Simulation summary

Calculations on a (101)-oriented NiAuIn4 surface [P4/mmm, #123] (thickness t = 3.7 Å) with GGA-PBEsol yield a D(E) averaged from about 0.2 eV below to about 0.2 eV above E_F of 0.700 states/eV per atom.
Calculations on Pd6InSn [P-6m2, #187] with MACE-MPA-0 (machine-learned potential) yield an enthalpy of formation of -0.47 eV per atom.
With rMS-RPBEl, we obtain for a (110)-oriented RhCo2Ni surface [P4mm, #99] (thickness t = 3.6 Å) a D(E) averaged from about 0.2 eV below to about 0.2 eV above E_F of 0.983 states/eV per atom, a degree of spin polarisation around E_F of -54.45 % and a maximum local spin moment of 2.031 Bohr magnetons.
Calculations on a (110)-oriented monoclinic V6C5 surface [C2/m, #12] (thickness t = 8.4 Å) with GGA-PBEsol yield a D(E) averaged from about 0.2 eV below to about 0.2 eV above E_F of 0.694 states/eV per atom.
Calculations on ordered Si0.5Ge0.3Sn0.2 [Cm, #8] with HSE06@PBE yield a calculated maximum gap around the Fermi energy of 0.580 eV and a calculated energy gap between occupied and unoccupied states of 0.580 eV.
With MS-PBEl, we obtain for a (11-20)-oriented RuPt surface [R-3m, #166] (thickness t = 5.4 Å) a D(E) averaged from about 0.2 eV below to about 0.2 eV above E_F of 1.570 states/eV per atom.
With r2SCAN+D3(BJ), we obtain for Te replacing Se (next to 1 In) in YInSe3 [P3m1, #156] (substitution level 1/27) a length of lattice vector a of 4.153 Å, a lattice parameter c of 9.697 Å, a mean dopant–nearest-neighbour distance of 2.699 Å and a ΔV/V (per-atom volumes) of 0.726 %.
With GGA-PBEsol, we obtain for SrNi2Si2 [I4/mmm, #139] (remark: without LO-TO splitting) a highest phonon wavenumber at q = 0 (without LO–TO splitting) of 352 1/cm.